Computed values

| Formula | Space group | Case | Theory | Result |
|---|---|---|---|---|
| Si<sub>5</sub>C<sub>3</sub>Ge<sub>2</sub> | I-4m2, No. 119 | at 1.5 GPa | DFT (PBE) | lattice constant a 3.357 angstrom; c lattice constant 24.82 angstrom; crystallographic density D<sub>x</sub> 3.819 g/cm^3; average nearest-neighbour interatomic distance 2.056 angstrom; distance from carbon to the closest atom in its first coordination shell 1.953 angstrom; maximum first-shell bond length around carbon 1.965 angstrom |
| Li2MgMn3O8 | R-3m | -1.2% uniaxial strain along [0001] | DFT (PBEsol) | lattice constant a 5.717 angstrom; c lattice constant 14.33 angstrom; crystallographic density D<sub>x</sub> 4.065 g/cm^3; average nearest-neighbour interatomic distance 1.907 angstrom; distance from manganese to the closest atom in its first coordination shell 1.887 angstrom; maximum first-shell bond length around manganese 1.937 angstrom |
| Sr<sub>2</sub>VIrO<sub>6</sub> | C2/m, No. 12 | - | PBE+U | lattice constant a 9.617 angstrom; unit-cell parameter b 5.539 angstrom; c lattice constant 5.608 angstrom; β (conventional cell) 125.5 deg |
| Zn<sub>5</sub>C<sub>2</sub>Te | P-62m, No. 189 | -2% biaxial strain in the (0001) plane | DFT (PBE) | lattice constant a 6.257 angstrom; c lattice constant 3.893 angstrom; crystallographic density D<sub>x</sub> 6.021 g/cm^3; average nearest-neighbour interatomic distance 2.104 angstrom; distance from zinc to the closest atom in its first coordination shell 1.946 angstrom; maximum first-shell bond length around zinc 2.041 angstrom |
| ZrTaC<sub>2</sub> | P4/mmm, No. 123 | - | r2SCAN meta-GGA | lattice constant a 3.242 angstrom; c lattice constant 4.568 angstrom; crystallographic density D<sub>x</sub> 10.25 g/cm^3; average nearest-neighbour interatomic distance 2.284 angstrom |
| CoPd<sub>4</sub>Ga<sub>2</sub> | Pnma, No. 62 | - | DFT (PBE) | lattice constant a 5.483 angstrom; unit-cell parameter b 3.904 angstrom; c lattice constant 19.01 angstrom |
| KScZr<sub>2</sub>O<sub>6</sub> | Pmm2, No. 25 | at 12 GPa | DFT (PBEsol) | lattice constant a 3.364 angstrom; unit-cell parameter b 7.778 angstrom; c lattice constant 4.889 angstrom; crystallographic density D<sub>x</sub> 4.705 g/cm^3; average nearest-neighbour interatomic distance 2.038 angstrom; distance from zirconium to the closest atom in its first coordination shell 1.932 angstrom |
| SnGe5Se6 | Pm | - | DFT (PBEsol) | lattice constant a 4.029 angstrom; unit-cell parameter b 11.93 angstrom; c lattice constant 5.688 angstrom; crystallographic density D<sub>x</sub> 5.805 g/cm^3; average nearest-neighbour interatomic distance 2.668 angstrom; β (conventional cell) 91.77 deg |